{"formula": "TaO2(CNO)", "sg": "C2/m", "xc": "r2SCAN+rVV10", "volume per atom [Å³ per atom]": 14.6}
{"formula": "Pb2ZnWO6", "sg": "I4mm", "xc": "r2SCAN+rVV10", "computed bandgap energy [eV]": 2.70}
{"formula": "SrBeI4", "sg": "I41/a", "xc": "r2SCAN+rVV10", "electron effective mass [mₑ]": 0.68}
{"formula": "MgNi4O5", "sg": "I4/m", "xc": "DFT-r2SCAN", "crystallographic density Dx [g/cm^3]": 6.21, "ΔE vs. competing phases [meV atom⁻¹]": 6, "cohesive energy Ec [eV per atom]": 4.99}
{"formula": "Li5Pd2", "sg": "P4/mbm", "xc": "r2SCAN+rVV10", "ΔHf [eV per atom]": -0.26}
{"formula": "Be2Al2Te5", "sg": "Imm2", "xc": "DFT-r2SCAN", "crystallographic density Dx [g/cm^3]": 4.69, "ΔE vs. competing phases [meV atom⁻¹]": 32, "cohesive energy Ec [eV per atom]": 3.39}
{"formula": "PbInBr3", "sg": "R-3", "xc": "DFT-HSE06", "computed bandgap energy [eV]": 3.12}
{"formula": "Sb4TeSe2", "sg": "R3m", "xc": "r2SCAN+D4", "crystallographic density Dx [g/cm^3]": 6.15, "Fermi-level density of states [per eV per atom]": 0.01}
{"formula": "SrIrSn2", "sg": "Cmcm", "xc": "phonons alone in r2SCAN, at 300 K", "electronic mean free path ℓ at room temperature calculated with r²SCAN [nm]": 8.2}
{"formula": "Cs3CdH5", "sg": "I4/mcm", "xc": "r2SCAN+rVV10", "ΔHf [eV per atom]": -0.29}
{"formula": "BaZrB2O6", "sg": "Pmn21", "xc": "DFT-r2SCAN", "ε∞": 3.26, "lowest optical phonon frequency ω_opt(Γ) [cm^-1]": -40, "highest Γ-point phonon frequency including LO–TO splitting [cm^-1]": 1480}
{"formula": "ScTeCl", "sg": "C2/m", "xc": "r2SCAN+rVV10", "volume per atom [Å³ per atom]": 29.1}